Simulation summary

SiO2(101) (α-cristobalite, 4.9 single silanols/nm²), band of the O-H stretch of OH bonded to Si (one mode per cell) at the reacting site before the step O-SiMe3* + AlMe3 → O-AlMe2* + SiMe4 (earlier: SiMe3(NMe2) binds at O-H and loses NMe2 as HNMe2), 1.6 nm² surface cell | r2SCAN+rVV10 (remark: such values missed their lab check in r2SCAN+rVV10) | harmonic vibrational wavenumber ν̃: 3783 1/cm | fundamental frequency in the Morse oscillator model: 3594 1/cm | harmonic frequency with H replaced by D: 2755 1/cm